First-principles data

At the HSE06 on r2SCAN geometries level, an O atom (bonded to 1 In and 3 Ga at 1.87 to 2.60 Å) in amorphous In-Ga-Zn-O (In:Ga:Zn = 1:4:1) (melt-quench model no. 4, without defects) (remark: such values missed their lab check; a learned potential made the glass) shows an oxygen-17 quadrupolar coupling C_Q of 3.03 MHz.
At the HSE06 on r2SCAN geometries level, an O atom (bonded to 3 Ga; 3.06 Å from the defect) at an O vacancy with one H 2.3 Å away (charge -1; as H on metal; the missing O was bonded to 1 In and 3 Ga; the metals nearest to the vacant site are Ga at 1.6 Å, Ga at 1.7 Å, Ga at 2.3 Å, In at 2.7 Å and Ga at 3.3 Å) in amorphous ternary oxide containing indium and gallium in a mole ratio of 1 to 2 (remark: such values missed their lab check; a learned potential made the glass; metals trap two of the electrons, and in HSE06 such forms are almost never as stable as charge +1) shows an oxygen-17 quadrupolar coupling C_Q of 5.75 MHz.
According to DFT-r2SCAN, an O atom (bonded to 3 Ga; 2.53 Å from the defect) at an O vacancy holding two H (charge +2; as one H on metal and a hydroxyl; the missing O was bonded to 3 Ga; nearest metals Ga at 1.8 Å, Ga at 1.8 Å, Ga at 2.3 Å, Ga at 2.9 Å and Ga at 3.3 Å) in amorphous-phase Ga2O3 (remark: such values missed their lab check; a learned potential made the glass) has an oxygen-17 quadrupolar coupling C_Q of 4.95 MHz and an EFG tensor asymmetry of 0.13.
According to HSE06 on r2SCAN geometries, an O atom (bonded to 4 Zn; 2.33 Å from the defect) at an O vacancy holding one H (charge +1; as H on metal; the missing O was bonded to 1 In and 3 Zn; nearest metals Zn at 2.1 Å, Zn at 2.2 Å, Zn at 2.4 Å, In at 2.4 Å and Zn at 3.1 Å) in amorphous In-Zn oxide (In:Zn = 1:5) (remark: such values missed their lab check; a learned potential made the glass) has an oxygen-17 quadrupolar coupling C_Q of -2.42 MHz.
According to LAK on r2SCAN geometries, an O atom (bonded to 2 In and 1 Ga; 3.84 Å from the defect) at an O vacancy with one H 3.6 Å away (charge -1; as H on metal; the missing O was bonded to 2 In, 1 Ga and 1 Zn; the metals nearest to the vacant site are Zn at 1.8 Å, In at 1.8 Å, Zn at 2.5 Å, In at 2.7 Å and In at 3.5 Å) in amorphous In-Ga-Zn-O (In:Ga:Zn = 4:1:1) (remark: such values missed their lab check; a learned potential made the glass; it may ionize in a larger cell; metals trap two of the electrons, and in HSE06 such forms are almost never as stable as charge +1) has an oxygen-17 quadrupolar coupling C_Q of 4.67 MHz.
At the DFT-r2SCAN level, an O atom (bonded to 3 In and 1 Zn; 3.59 Å from the defect) at an O vacancy holding one H (charge +1; as H on metal; the missing O was bonded to 3 In and 1 Zn; nearest metals Zn at 2.0 Å, In at 2.1 Å, In at 2.2 Å, In at 2.8 Å and In at 3.5 Å) in amorphous In-Zn oxide (In:Zn = 2:1) (remark: such values missed their lab check; a learned potential made the glass; the sign means little, as η is near 1) shows an oxygen-17 quadrupolar coupling C_Q of 2.73 MHz and an EFG tensor asymmetry of 0.97.
At the HSE06 on r2SCAN geometries level, an O atom (bonded to 2 In and 1 Ga; 2.96 Å from the defect) at an O vacancy holding one H (charge -1; as H on metal; the missing O was bonded to 1 In and 2 Ga; nearest metals Ga at 1.3 Å, Ga at 2.0 Å, In at 2.2 Å, Ga at 3.5 Å and Ga at 3.6 Å) in amorphous In-Ga oxide (In:Ga = 1:5) (remark: such values missed their lab check; a learned potential made the glass; metals trap two of the electrons, and in HSE06 such forms are almost never as stable as charge +1) shows an oxygen-17 quadrupolar coupling C_Q of 5.71 MHz.
At the HSE06 on r2SCAN geometries level, an O atom (bonded to 3 In at 2.09 to 2.26 Å) in amorphous In-Ga-Zn-O (In:Ga:Zn = 2:3:1) (melt-quench model no. 5, without defects) (remark: such values missed their lab check; a learned potential made the glass) shows an oxygen-17 quadrupolar coupling C_Q of -3.06 MHz.